## RbAg2F6 (rubidium silver fluoride) [P4/mmm, No. 123]
r2SCAN meta-GGA results
formation energy: -1.69 eV/atom

## DyNa2O8PW [Ibca, No. 73]
r2SCAN meta-GGA results
formation energy: -2.77 eV/atom

## CK2O7PV [P21/m, No. 11]
r²SCAN+U results
formation energy: -2.29 eV/atom

## K3Mn2Cl9 (potassium manganese chloride) [C2/c, No. 15]
r²SCAN+U+rVV10 results
formation energy: -1.70 eV/atom

## Ca-Ni compound CaNi12 [I4/mmm, No. 139]
r2SCAN meta-GGA results
formation energy: 0.01 eV/atom

## Sr-In-Ga compound SrIn4Ga3 [P4/mmm, No. 123]
r2SCAN meta-GGA results
formation energy: -0.26 eV/atom

## Ti-Ni-Ir compound Ti4Ni3Ir [R-3m, No. 166]
r2SCAN meta-GGA results
formation energy: -0.52 eV/atom

## Ag2Br3Cs3I2 [I4/mmm, No. 139]
r²SCAN+rVV10 results
formation energy: -1.28 eV/atom